Calculated properties

Task: estimate the HSE06 on r²SCAN geometries result for an O atom (bonded to 3 In and 1 Ga at 1.87 to 2.29 Å) in amorphous In-Ga-Zn-O (In:Ga:Zn = 3:2:1) (defect-free, quenched sample 3) (remark: such values missed their lab check; a learned potential made the glass).
Answer: C_Q (e²qQ/h) of ¹⁷O 2.61 MHz

Q: What does LAK on r²SCAN geometries give for an O atom (bonded to 4 Zn; 3.12 Å from the defect) at an O vacancy (charge 0; the missing O was bonded to 3 In and 1 Zn; nearest metals In at 1.7 Å, In at 2.2 Å, Zn at 2.3 Å, In at 2.7 Å and Zn at 3.4 Å) in amorphous In-Zn oxide (In:Zn = 2:1) (remark: such values missed their lab check; a learned potential made the glass; it may ionize in a larger cell)?
A: The C_Q (e²qQ/h) of ¹⁷O is 1.82 MHz.

Q: What does HSE06 on r²SCAN geometries give for an O atom (bonded to 3 In; 3.86 Å from the defect) at an O vacancy with one H 4.0 Å away (charge -1; as H on metal; the missing O was bonded to 4 In; the metals nearest to the vacant site are In at 1.7 Å, In at 1.9 Å, In at 2.0 Å, Zn at 3.7 Å and Ga at 3.8 Å) in amorphous In-Ga-Zn oxide (In:Ga:Zn = 4:1:1) (remark: such values missed their lab check; a learned potential made the glass; metals trap two of the electrons, and in HSE06 such forms are almost never as stable as charge +1)?
A: The C_Q (e²qQ/h) of ¹⁷O is 3.84 MHz.

Task: estimate the r2SCAN meta-GGA result for an O atom (bonded to 2 Ga and 1 Zn; 3.07 Å from the defect) at an O vacancy holding two H (charge +2; as one H on metal and a hydroxyl; the missing O was bonded to 3 Ga and 1 Zn; nearest metals Ga at 1.8 Å, Ga at 2.0 Å, Ga at 2.4 Å, Zn at 2.7 Å and Ga at 3.5 Å) in amorphous In-Ga-Zn-O (In:Ga:Zn = 1:4:1) (remark: such values missed their lab check; a learned potential made the glass).
Answer: C_Q (e²qQ/h) of ¹⁷O 5.87 MHz and ηQ 0.45

Q: What does LAK on r²SCAN geometries give for an O atom (bonded to 3 In and 1 Zn; 2.26 Å from the defect) at interstitial H (charge +1; as a hydroxyl; nearest metals In at 2.5 Å, In at 2.5 Å, In at 2.6 Å, In at 2.7 Å and In at 3.5 Å) in amorphous In-Zn oxide (In:Zn = 1:2) (remark: such values missed their lab check; a learned potential made the glass; includes a lasting rearrangement of the glass)?
A: The C_Q (e²qQ/h) of ¹⁷O is -2.30 MHz.

Task: estimate the LAK on r²SCAN geometries result for an O atom (bonded to 2 In and 2 Zn; 3.82 Å from the defect) at interstitial H (charge +1; as a hydroxyl; nearest metals Zn at 2.3 Å, Zn at 2.3 Å, Zn at 2.6 Å, In at 2.6 Å and In at 2.8 Å) in amorphous In-Zn oxide (In:Zn = 1:1) (remark: such values missed their lab check; a learned potential made the glass).
Answer: C_Q (e²qQ/h) of ¹⁷O 3.21 MHz

Task: estimate the HSE06 on r²SCAN geometries result for an O atom (bonded to 2 Ga and 2 Zn at 1.88 to 2.08 Å) in amorphous GaZnO_x (Ga/Zn = 5/1) (defect-free, quenched sample 8) (remark: such values missed their lab check; a learned potential made the glass).
Answer: C_Q (e²qQ/h) of ¹⁷O -3.22 MHz

Q: What does HSE06 on r²SCAN geometries give for an O atom (bonded to 4 Zn; 2.68 Å from the defect) at interstitial H (charge +1; as a hydroxyl; nearest metals Zn at 2.4 Å, Zn at 2.4 Å, Zn at 2.5 Å, Zn at 2.8 Å and Zn at 2.8 Å) in amorphous InZnO_x (In/Zn = 1/5) (remark: such values missed their lab check; a learned potential made the glass)?
A: The C_Q (e²qQ/h) of ¹⁷O is -2.09 MHz.

Task: estimate the r2SCAN meta-GGA result for an O atom (bonded to 1 In and 2 Zn; 3.07 Å from the defect) at an O vacancy (charge +2; the missing O was bonded to 1 In, 1 Ga and 2 Zn; nearest metals Zn at 2.6 Å, In at 2.6 Å, Ga at 2.7 Å, Zn at 2.8 Å and Ga at 3.2 Å) in amorphous In-Ga-Zn-O (In:Ga:Zn = 1:1:4) (remark: such values missed their lab check; a learned potential made the glass).
Answer: C_Q (e²qQ/h) of ¹⁷O 5.51 MHz and ηQ 0.81

Q: What does HSE06 on r²SCAN geometries give for an O atom (bonded to 1 In and 2 Ga at 1.84 to 2.07 Å) in amorphous InGaO_x (In/Ga = 1/1) (defect-free, quenched sample 8) (remark: such values missed their lab check; a learned potential made the glass)?
A: The C_Q (e²qQ/h) of ¹⁷O is 6.21 MHz.

Q: What does r2SCAN meta-GGA give for an O atom (bonded to 2 In and 1 Ga; 3.30 Å from the defect) at an O vacancy (charge +2; the missing O was bonded to 2 In, 1 Ga and 1 Zn; nearest metals Ga at 2.1 Å, Zn at 2.4 Å, In at 2.4 Å, In at 2.7 Å and Ga at 3.0 Å) in amorphous In-Ga-Zn oxide (In:Ga:Zn = 2:1:2) (remark: such values missed their lab check; a learned potential made the glass; includes a lasting rearrangement of the glass)?
A: The C_Q (e²qQ/h) of ¹⁷O is 4.56 MHz and the ηQ is 0.11.

Q: What does r2SCAN meta-GGA give for an O atom (bonded to 2 Ga and 1 Zn at 1.83 to 2.14 Å) in amorphous Ga-Zn oxide (Ga:Zn = 2:1) (defect-free, quenched sample 6) (remark: such values missed their lab check; a learned potential made the glass; the sign means little, as η is near 1)?
A: The C_Q (e²qQ/h) of ¹⁷O is 3.60 MHz and the ηQ is 0.91.